When Sc₆Se₅ [C2/m] is calculated with DFT (r2SCAN), the 44 component of the elastic stiffness tensor in Voigt notation is 49.1 GPa, the 55 component of the elastic stiffness tensor in Voigt notation is 55.0 GPa, the 66 component of the elastic stiffness tensor in Voigt notation is 35.3 GPa, the 15 component of the elastic stiffness tensor in Voigt notation is -22.3 GPa, the 25 component of the elastic stiffness tensor in Voigt notation is 16.5 GPa and the 35 component of the elastic stiffness tensor in Voigt notation is -1.8 GPa.
We ran r²SCAN+U on MnFe₂Sb₂(PO₄)₆ [R3̄] and found that its 15 component of the elastic stiffness tensor in Voigt notation is 4.1 GPa.
We ran DFT (r2SCAN) on LuBiO₃ [Pnma] and found that its 44 component of the elastic stiffness tensor in Voigt notation is 76.9 GPa, its 55 component of the elastic stiffness tensor in Voigt notation is 59.7 GPa and its 66 component of the elastic stiffness tensor in Voigt notation is 65.3 GPa.
We ran r²SCAN+U on Sr₂Fe₂O₅ [Fmmm] and found that its 11 component of the elastic stiffness tensor in Voigt notation is 196 GPa, its 12 component of the elastic stiffness tensor in Voigt notation is 70.4 GPa, its 13 component of the elastic stiffness tensor in Voigt notation is 95.1 GPa, its 22 component of the elastic stiffness tensor in Voigt notation is 165 GPa, its 23 component of the elastic stiffness tensor in Voigt notation is 107 GPa and its 33 component of the elastic stiffness tensor in Voigt notation is 203 GPa.